DFT results

| formula | functional | energy difference ΔE with respect to the starting configuration [eV] |
|---|---|---|
| (001) face of silicon after addition of 1 boron, 1 chlorine and 4 hydrogen atoms (structure no. 146697) | r²SCAN | -4.93 |